formula, symmetry, case, functional, "distance from the As atom to its nearest neighbour, Zn (charge -1) [Å]", displacement of the As atom from the lattice site (charge -1) [Å]
MgSe₄Zn₃, P4̄3m, "As_Mg defect, ordered alloy", HSE06, 2.47, 0.80